Calculations on Ca5Cu2Mg (Immm, orthorhombic) with DFT-r2SCAN yield a spectral width of the hyperbolic regime of 0.00 eV and an avg. Im ε_inter for λ from 800 to 2500 nm of 37.

Calculations on Ba2Ge6Pd (P-3m1, trigonal) with DFT-r2SCAN yield a stiffness matrix element C11 of 52.5 GPa, a stiffness matrix element C12 of 18.2 GPa, a stiffness matrix element C13 of 28.4 GPa, a stiffness matrix element C33 of 116 GPa, a stiffness matrix element C44 of 26.6 GPa and a stiffness matrix element C14 of 4.0 GPa.